Calculated properties

Within PET-MAD-S 1.6 (machine-learned potential), the (11$\bar{2}$0) surface plane of ordered ZnS$_{0.5}$Se$_{0.5}$ (R3m, No. 160) (4.0 Å film) is found to have a surface energy of 0.39 J/m².
Within PBEsol, the (100) surface plane of IrCoSi$_2$ (P2$_1$, No. 4) (13.7 Å film) is found to have a surface energy of 2.55 J/m².
The (11-20) surface of HgZnO2 (P3m1) (8.3 Å film) was studied in PBE+D3 (remark: doubtful: it includes the strain energy of another functional's geometry), where its surface energy equals 0.91 J/m².
The (001) surface of rutile VO2 (P42/mnm) (8.2 Å film) was studied in PET-MAD-S 1.6 (machine-learned potential), where its surface energy equals 1.19 J/m².
Experiment gives Ni (Fm-3m) a mean surface energy of 1.73 J/m². Within MEAM (force field), the (111) surface plane of nickel (5.9 Å film) is found to have a surface energy of 1.60 J/m².
Within PBEsol, the (11$\bar{2}$0) surface plane of rhombohedral LN (R3c, No. 161) (7.7 Å film) is found to have a surface energy of 1.22 J/m².
Within PBEsol, the (111) surface of NbCd3 (Pm-3m) (12.2 Å film) is found to have a surface energy of 1.56 J/m².
The (010) surface plane of ordered Sc$_{0.5}$In$_{0.25}$Ga$_{0.25}$N (P2$_1$/m, No. 11) (7.9 Å film) was studied in PBEsol, where its surface energy equals 2.22 J/m².